| formula | symmetry | system | observed | theory | remark | result |
|---|---|---|---|---|---|---|
| Cr$_{5}$TlV$_{6}$ | #71 | - | - | SOGGA | doubtful: it includes the strain energy of another functional's geometry | formation enthalpy 0.09 eV/atom |
| Cs$_{2}$HfO$_{3}$ | #14 | - | - | HSE06 | - | calculated direct gap E$_{g}$,dir 4.483 eV |
| N$_{3}$Nb$_{2}$Ti | #71 | (100) in-plane biaxial strain of -3% | - | r2SCAN | - | calculated energy band gap 0.00 eV |
| Ce$_{2}$CuO$_{4}$ | #139 | - | - | SevenNet-l3i5 (machine-learned potential) | - | V/N 13.5 Å^3/atom |
| Al$_{2}$As$_{2}$Ga$_{3}$InSb$_{4}$ | #1 | +1% [010] uniaxial strain | - | HSE12 | - | calculated direct gap E$_{g}$,dir 1.171 eV |
| rock-salt LaN | Fm-3m | - | Debye temperature = 300 K (B1, calorimetric, computed per mole of metal atoms, not per mole of all atoms, low-temperature specific heat) | CHGNet 0.3.0 (machine-learned potential) | - | polycrystalline longitudinal elastic wave velocity v$_{l}$ 5.322 km s⁻¹; shear sound speed (polycrystalline) 2.281 km s⁻¹; Debye temperature from elastic constants 289.8 K |
| Ni3CuAl2 | P3m1 | - | - | HSE06 | - | bulk modulus B$_{0}$ 146 GPa |
| CdHgSeTe | #160 | - | - | PBEsol | - | density 6.842 g/cm³; nearest-neighbor distance averaged over all atoms 2.687 angstrom; a-axis length 4.472 angstrom; c 21.84 angstrom; average of the 4 shortest interatomic distances from the Cd site 2.742 angstrom |
| CdCu$_{2}$GeTe$_{4}$ | #82 | - | - | HSE06 | - | calculated energy band gap 0.47 eV |
| PbSSe | #115 | - | - | vdW-DF-cx | doubtful: it relaxed to a cell whose proportions differ from the given one's by over 8% | V/N 28.2 Å^3/atom |
| Be$_{4}$CdS$_{2}$Se$_{3}$ | #119 | - | - | PET-OMat-S (machine-learned potential) | - | formation enthalpy -0.80 eV/atom |
| Cu$_{2}$O$_{4}$ScY | #164 | - | - | TASK | - | CBM effective mass 1.00 m_0 |